Computed values

## orthorhombic ScZnCrO₄ (Imma), neutral Sc-on-Zn antisite defect, 28-site supercell
LDA+U results
calculated maximum gap around the Fermi energy: 2.429 eV
calculated electronic gap between occupied and empty levels: 0.000 eV

## Ba2Ag2Cu2Se3S (Cm)
r2SCAN results
remark: doubtful
electron effective mass: 0.49 m_0

## trigonal Ca₃In₄Ge₂ (P31m), Pb dopant on an In site (12-fold site), sublattice concentration 1/12
HSE06 results
density of electronic states g(E) within roughly 0.4 eV on either side of the Fermi level: 0.310 states/eV per atom

## SnPtS2Te2 (Pm)
rVV10 results
remark: doubtful: it relaxed to a cell whose proportions differ from the given one's by over 8%
compression modulus: 45 GPa